LAK on r2SCAN geometries gives an O atom (bonded to 2 Ga and 1 Zn; 2.58 Å from the defect) at an O vacancy (charge +2; the missing O was bonded to 2 In, 1 Ga and 1 Zn; nearest metals In at 2.3 Å, Zn at 2.5 Å, In at 3.0 Å, Ga at 3.3 Å and Ga at 3.4 Å) in amorphous InGaZnO4 cooled from the melt at 270 K/ps (remark: such values missed their lab check; a learned potential made the glass; includes a lasting rearrangement of the glass) a C_Q(¹⁷O) of 5.19 MHz.